Within r2SCAN+rVV10, magnesium telluride in Pm-3n is found to have a CBM effective mass of 0.28 m0.